Simulation summary

PBEsol ΔSCF on r2SCAN+rVV10 geometries run on clean NiSi(010) (Pnma setting, b the shortest axis), F atom (in CF; bonded to C) of reacted CF2 (split into CF (on Ni and Si) and F (on Si)), adsorbed at a surface density of 0.89 × 10¹⁴ per cm² (remark: not checked against measurements; the thin slab distorts; the surface is metastable, as it has a lower form; other products may be lower) finished: F 1s core-level shift (CLS) from F bound to C in gas-phase CF2 after conversion to the vacuum scale by adding the adsorbate-free surface's work function = -5.61 eV
PBEsol ΔSCF on r2SCAN+rVV10 geometries run on (2×2)-O_hcp/Ru(0001) at θ_O = 0.25, F atom (bonded to Hf; one of 2 alike) of intact adsorbed HfF4, adsorbed at a surface density of 0.99 × 10¹⁴ per cm² (remark: not checked against measurements) finished: F 1s core-level shift (CLS) from F bound to Hf in gas-phase HfF4 after conversion to the vacuum scale by adding the adsorbate-free surface's work function = -3.10 eV
HSE06 ΔSCF on r2SCAN+rVV10 geometries run on amorphous SiO2 with 4.1 Si-CH3 per nm², F atom (bonded to Si of the surface) of reacted F2 (split into F (on Si) and CH3F (with CH3 from the slab, with no bond to the surface)), coverage 0.69 per nm² (remark: not checked against measurements; one small patch, and a learned potential made the glass; other products may be lower) finished: F 1s XPS chemical shift referenced to the F-bonded F atom of gas-phase F2 = -5.14 eV
PBEsol ΔSCF on r2SCAN geometries run on α-Al2O3 (R-3c, rhombohedral), complex formed by a F substitutional on O and a Cl substitutional on O, charge 0, atom: F with 2 Al at 1.75 to 1.88 Å and 2 O at 2.28 Å, part of the defect (remark: such values missed their lab check, which had only other elements) finished: F 1s XPS chemical shift vs. F on the O site (q = +1) = -2.64 eV
PBEsol ΔSCF on r2SCAN+rVV10 geometries run on O-terminated TiN(111) (1 ML of O on the sites of the next N layer, with H on one third of the O atoms), F atom (bonded to Hf) of intact adsorbed HfF4, adsorbed at a surface density of 1.08 × 10¹⁴ per cm² (remark: not checked against measurements; an idealized termination; the hole is probably overscreened in this small cell; a charge-transfer final state, so the main line may lie higher) finished: F 1s core-level shift (CLS) from F bound to Hf in gas-phase HfF4 after conversion to the vacuum scale by adding the adsorbate-free surface's work function = -3.78 eV
HSE06 ΔSCF on r2SCAN+rVV10 geometries run on hydroxylated monoclinic HfO2(-111) surface (2.3 terminal OH/nm², 2.3 bridging OH/nm²), F atom (bonded to C, and to Hf of the surface) of intact adsorbed hexafluoroacetylacetone (enol), adsorbed at a surface density of 0.76 × 10¹⁴ per cm² (remark: not checked against measurements; at best metastable, as a reacted form is lower; a bond of the surface opens) finished: shift in fluorine 1s binding energy from that of fluorine bonded to carbon in Hhfac vapor at 1.35 Å from the neighboring heavy atom = -1.42 eV
r2SCAN ΔSCF on r2SCAN+rVV10 geometries run on bare, unpassivated amorphous InGaZnO4, F atom (bonded to 2 Zn of the surface) of reacted ClF3 (split into ClF2 (on In and O) and F (on Zn)), adsorbed at a surface density of 0.86 × 10¹⁴ per cm² (remark: not checked against measurements; one small patch, and a learned potential made the glass; other products may be lower) finished: core-level shift (CLS) of F 1s with respect to the mean over the distinct F atoms bound to Cl in the free ClF3 molecule = -3.35 eV, initial-state part of the F 1s shift (relative to F bonded to Cl in gaseous ClF3, the mean over its unlike such atoms) = -2.16 eV, final-state (screening) part of the F 1s shift (relative to F bonded to Cl in gaseous ClF3, the mean over its unlike such atoms) = -1.19 eV
PBEsol ΔSCF on r2SCAN+rVV10 geometries run on bare Si(100) slab with p(2×2) dimer buckling, F atom (bonded to Ta; F-Ta 1.83 Å) of intact adsorbed TaF5, adsorbed at a surface density of 0.85 × 10¹⁴ per cm² (remark: not checked against measurements; partly dissociated, with a bond stretched by over 18%; less sure, as electrons probably drifted into a level that the hole pulls down) finished: ΔEb(F 1s) relative to the Ta-bound F site in an isolated TaF5 molecule (1.88 Å from its non-H neighbor) = -1.13 eV
PBEsol ΔSCF on r2SCAN+rVV10 geometries run on β-Si3N4(0001) (6.0 NH2/nm², 6.0 NH/nm²), F atom (bonded to B; one of 3 alike) of intact adsorbed BF3, adsorbed at a surface density of 0.67 × 10¹⁴ per cm² (remark: not checked against measurements) finished: F 1s XPS chemical shift referenced to the F atom bonded to B in the free BF3 molecule = -5.05 eV
HSE06 ΔSCF on r2SCAN geometries run on GaN, complex formed by F in an interstitial position and a Sn substitutional on Ga, charge 0, atom: F with 5 Ga at 2.00 to 2.60 Å, 1 Sn at 2.04 Å and 6 N at 2.30 to 2.48 Å, part of the defect (remark: such values missed their lab check, which had only other elements) finished: F 1s XPS chemical shift vs. F on the N site (q = +2) = -2.80 eV
r2SCAN ΔSCF run on HfO4Zr (Pc, monoclinic), F substitutional on O, polar orthorhombic phase, Hf and Zr in alternate (001) planes, charge -1, on the O site with 2 Zr at 2.03 to 2.16 Å and 1 Hf at 2.13 Å, atom: F with 2 Zr at 2.21 to 2.24 Å, 1 Hf at 2.26 Å and 6 O at 2.44 to 2.84 Å, part of the defect (remark: such values missed their lab check, which had only other elements) finished: F 1s XPS chemical shift vs. F on the O site (q = +1) = -0.50 eV, initial-state component of the F 1s XPS chemical shift, referenced to fluorine substituting for oxygen in the +1 charge state = -0.44 eV, final-state screening term in ΔEB(F 1s) relative to F_O(q = +1) = -0.06 eV
PBEsol ΔSCF on r2SCAN+rVV10 geometries run on bare MgO(100), F atom (bonded to C, and to Mg of the surface; one of 2 alike) of intact adsorbed CF2, coverage 0.71 per nm² (remark: not checked against measurements; at best metastable, as a reacted form is lower) finished: F 1s XPS chemical shift referenced to the F atom bonded to C in the free CF2 molecule = -4.89 eV
PBEsol ΔSCF on r2SCAN+rVV10 geometries run on Mo(110)-(2×1) with 0.5 ML of O in threefold hollow sites, F atom (bonded to 3 Mo of the surface) of the adsorbed product of the step WF6 → WF5* + F*, adsorbed at a surface density of 0.89 × 10¹⁴ per cm² (remark: not checked against measurements; the product may have lower forms) finished: F 1s core-level shift (CLS) from F bound to W in gas-phase WF6 after conversion to the vacuum scale by adding the adsorbate-free surface's work function = -3.72 eV
RPBE ΔSCF on r2SCAN+rVV10 geometries run on adsorbate-free Co (0001) facet, F atom (in F5Mo; bonded to Mo, and to Co of the surface; F-Mo 1.94 Å, F-surface Co 2.10 Å; one of 2 alike) of reacted MoF6 (split into F5Mo (on Co) and F (on Co)), adsorbed at a surface density of 1.19 × 10¹⁴ per cm² (remark: not checked against measurements; other products may be lower) finished: F 1s core-level shift (CLS) from F bound to Mo in gas-phase MoF6 after conversion to the vacuum scale by adding the adsorbate-free surface's work function = -4.00 eV
r2SCAN ΔSCF on r2SCAN+rVV10 geometries run on pristine RuAl (110) facet, F atom (bonded to W, and to Al of the surface; F-W 2.05 Å, F-surface Al 1.89 Å; one of 2 alike) of intact adsorbed WF6, adsorbed at a surface density of 1.00 × 10¹⁴ per cm² (remark: not checked against measurements; partly dissociated, with a bond stretched by over 18%; at best metastable, as a reacted form is lower) finished: F 1s core-level shift (CLS) from F bound to W in gas-phase WF6 after conversion to the vacuum scale by adding the adsorbate-free surface's work function = -3.60 eV, initial-state component of the F 1s binding energy shift with respect to F bound to W in gaseous WF6, vacuum-referenced by adding the adsorbate-free surface's work function = -1.05 eV, final-state contribution to the F 1s core-level shift relative to F bonded to W in gas-phase WF6, with the work function of the adsorbate-free surface added = -2.55 eV
r2SCAN ΔSCF on r2SCAN+rVV10 geometries run on Ir(111), with a quarter layer of O in fcc hollows (2×2), F atom (bonded to Ir of the surface) of intact adsorbed ClF3, coverage 0.98 per nm² (remark: not checked against measurements; partly dissociated, with a bond stretched by over 18%; at best metastable, as a reacted form is lower) finished: core-level shift (CLS) of F 1s, after addition of the surface's pre-adsorption work function, with respect to F bonded to Cl and 1.71 Å from its heavy neighbour in the free ClF3 molecule = -4.06 eV, initial-state part of the F 1s shift (relative to F bonded to Cl in gaseous ClF3, 1.71 Å from its heavy neighbour, after adding the adsorbate-free surface's work function) = -0.62 eV, final-state (screening) part of the F 1s shift (relative to F bonded to Cl in gaseous ClF3, 1.71 Å from its heavy neighbour, after adding the adsorbate-free surface's work function) = -3.44 eV